DFT results

At the r²SCAN, harmonic level, cubic Zr3MgN (Pm-3m) (element: Zr) shows a lowest zone-center optical phonon frequency from r2SCAN (imaginary modes shown as negative) of 164 cm-1, a max. phonon frequency at q = 0 (r2SCAN, without NAC) of 517 cm-1, a lowest r2SCAN phonon frequency at zone-boundary points q = G/2 (negative if imaginary) of 25 cm-1, a max. imag. phonon freq. (r2SCAN, listed as negative, 0 if none) of 0 cm-1, a maximum phonon wavenumber at the r2SCAN level of 517 cm-1 and an average phonon frequency (r2SCAN) of 238 cm-1.
According to r²SCAN, harmonic, Mg2NbN3 (C2/m) has a lowest zone-center optical phonon frequency from r2SCAN (imaginary modes shown as negative) of -81 cm-1, a max. phonon frequency at q = 0 (r2SCAN, without NAC) of 706 cm-1, a lowest r2SCAN phonon frequency at zone-boundary points q = G/2 (negative if imaginary) of -116 cm-1, a max. imag. phonon freq. (r2SCAN, listed as negative, 0 if none) of -116 cm-1 and a maximum phonon wavenumber at the r2SCAN level of 728 cm-1.